First-principles data

CH3O* -> HCHO* + H* on IrSi(011) with Si termination, in the b < a < c setting by optB88-vdW//rev-vdW-DF2 (remark: the same calculation in rev-vdW-DF2 missed its lab check) -> energy barrier for the surface reaction from the adsorbed initial state 1.46 eV
dehydrated amorphous SiO2 surface exposing strained silicon atoms and bearing 1.4 free OH groups per square nanometer, C atom (in C3H6O; bonded to 3 H and C; 0.3 Å above the adsorbate-free surface's top heavy atom) of reacted acetone (inserted into a surface Si-O bond), surface concentration Γ = 0.69 nm⁻² by PBEsol ΔSCF on r2SCAN+rVV10 geometries (remark: its lab check passed, but had no case like this; one small patch, and a learned potential made the glass; the surface is metastable, as it has a lower form; other products may be lower) -> EB(C 1s) (adsorbate-free surface E_vac = 0, calibrated to one experimental line) 290.15 eV